Relaxed structures from a DFT study of the aqueous cleavage of the Al-P bond of Al(OH)2(H2O)-PH2 (a cluster model of AlP) by HBr; 3 further explicit waters, its parts already together

They can include metastable forms and fragments. Learned potentials proposed many of the starting structures.

The reactants' complex (1 Al, 1 Br, 13 H, 6 O and 1 P atoms, singlet), relaxed in B3LYP-D4 in a continuum of water:
22
pbc="F F F"
O 2.048 -0.268 -0.209
Al 0.911 0.684 -1.131
O 0.094 1.796 0.083
O -0.34 -0.584 -1.558
P 1.619 1.954 -2.963
Br -3.736 -0.336 1.435
O 0.797 -1.415 1.882
O -0.757 0.81 2.218
O -1.252 -2.088 0.213
H 2.883 0.148 0.048
H -1.678 0.492 2.051
H -2.045 -1.633 0.592
H -1.014 -0.392 -2.23
H 0.295 2.293 -3.365
H 1.713 0.832 -3.834
H -0.21 -0.012 2.277
H 1.379 -1.045 1.163
H 1.362 -1.938 2.468
H -0.29 1.41 0.991
H -0.472 2.527 -0.216
H -0.756 -1.233 -0.824
H -0.553 -2.002 0.909

The products' complex (1 Al, 1 Br, 13 H, 6 O and 1 P atoms, singlet), relaxed in B3LYP-D4 in a continuum of water:
22
pbc="F F F"
O 0.44 -0.23 -0.913
Al -0.515 -1.504 -0.022
O -1.677 -0.614 0.929
O 0.731 -2.369 0.839
P -1.337 1.39 -3.152
Br -1.555 -2.827 -1.653
O -0.637 1.596 2.124
O 1.658 1.27 0.683
O 2.727 -0.899 1.939
H -0.025 0.299 -1.61
H -2.326 -1.095 1.46
H 0.482 -3.126 1.387
H 2.038 -1.498 1.549
H -1.185 2.762 -3.474
H -2.731 1.441 -2.907
H -1.43 0.926 -4.488
H -1.17 2.36 1.86
H -1.085 0.81 1.713
H 0.889 1.505 1.264
H 0.981 0.441 -0.3
H 3.571 -1.214 1.583
H 2.155 0.576 1.189

An intermediate (1 Al, 1 Br, 13 H, 6 O and 1 P atoms, singlet), relaxed in B3LYP-D4 in a continuum of water:
22
pbc="F F F"
O 0.767 0.086 -1.322
Al -0.937 0.384 -0.665
O -0.657 2.278 -0.532
O -1.071 0.124 1.067
P -1.29 -2.342 -0.677
Br 1.766 3.448 1.168
O 1.098 -1.103 2.149
O 2.571 0.342 0.398
O -2.18 0.58 -1.864
H 1.57 0.181 -0.644
H -0.7 2.799 -1.352
H -1.217 0.913 1.609
H 1.153 -0.863 3.086
H -1.175 -3.15 -1.83
H -0.478 -3.102 0.193
H 0.957 -0.649 -1.927
H -2.551 -2.795 -0.233
H 0.26 -0.683 1.817
H 2.458 1.281 0.681
H 2.16 -0.192 1.13
H -2.604 -0.19 -2.262
H 0.101 2.651 0.012

An intermediate (1 Al, 1 Br, 13 H, 6 O and 1 P atoms, singlet), relaxed in B3LYP-D4 in a continuum of water:
22
pbc="F F F"
O 0.923 0.354 -1.002
Al -0.784 0.3 -0.047
O -0.09 1.679 1.114
O -2.24 -0.083 0.916
P -1.426 -1.886 -1.754
Br 3.296 -1.266 0.471
O 0.108 -1.118 0.998
O 2.441 1.666 1.801
O -1.42 1.316 -1.374
H 0.91 0.433 -1.969
H 0.888 1.69 1.367
H -3.053 0.342 0.616
H -0.207 -1.24 1.909
H -1.39 -3.252 -1.381
H -2.763 -1.867 -2.217
H 1.737 -0.145 -0.74
H -0.809 -2.037 -3.019
H 1.088 -1.257 0.997
H 2.941 2.381 1.375
H 2.829 0.836 1.442
H -2.382 1.357 -1.436
H -0.596 1.798 1.934

An intermediate (1 Al, 1 Br, 13 H, 6 O and 1 P atoms, singlet), relaxed in B3LYP-D4 in a continuum of water:
22
pbc="F F F"
O -0.763 -1.185 0.533
Al -1.119 -0.309 -1.036
O -0.086 1.123 -0.944
O 1.664 -2.071 0.612
P -0.766 -1.814 -2.804
Br -3.389 0.305 -0.879
O -0.213 2.427 1.444
O -1.077 0.192 2.69
O 2.478 0.314 -0.385
H 0.163 -1.61 0.59
H -0.084 1.723 -1.704
H 1.838 -2.768 -0.039
H 2.079 -1.247 0.24
H -1 -0.843 -3.819
H 0.648 -1.649 -2.819
H -2.008 0.272 2.948
H -0.181 2.024 0.538
H -0.855 3.15 1.378
H -0.82 1.084 2.33
H -0.918 -0.683 1.41
H 1.578 0.672 -0.59
H 2.83 0.894 0.307

An intermediate (1 Al, 1 Br, 13 H, 6 O and 1 P atoms, singlet), relaxed in B3LYP-D4 in a continuum of water:
22
pbc="F F F"
O 1.023 0.179 -1.331
Al -0.311 -0.893 -0.894
O -1.34 -0.644 0.522
O 0.866 -2.2 -0.075
P -1.845 0.988 -1.979
Br -1.12 -2.406 -2.549
O -1.095 1.756 1.754
O 1.592 1.471 1.054
O 2.078 -1.061 1.916
H 1.882 -0.253 -1.447
H -1.207 -1.273 1.246
H 0.491 -3.051 0.206
H 1.383 -1.823 0.72
H -1.834 2.298 -1.449
H -3.241 0.785 -2.02
H -1.632 1.304 -3.338
H -1.537 2.426 1.212
H -1.258 0.895 1.284
H 0.687 1.686 1.381
H 1.422 1.117 0.147
H 3.037 -1.202 1.953
H 1.958 -0.098 1.687

An intermediate (1 Al, 1 Br, 13 H, 6 O and 1 P atoms, singlet), relaxed in B3LYP-D4 in a continuum of water:
22
pbc="F F F"
O 1.647 0.011 -1.098
Al 0.22 -0.782 -0.338
O 0.49 0.359 1.214
O 1.366 -2.202 0.413
P -1.351 1.105 -1.406
Br -0.313 -2.075 -2.522
O -1.98 0.315 2.281
O -1.224 -1.474 0.487
O 1.894 2.36 0.086
H 1.754 -0.16 -2.043
H -0.325 0.538 1.751
H 2.203 -2.405 -0.037
H 0.951 -3.048 0.648
H -1.627 2.324 -0.741
H -2.679 0.746 -1.723
H -0.978 1.642 -2.658
H -2.043 -0.07 3.168
H -1.902 -0.461 1.656
H -1.806 -1.999 -0.078
H 0.958 1.214 1.028
H 1.954 1.562 -0.513
H 2.791 2.499 0.426
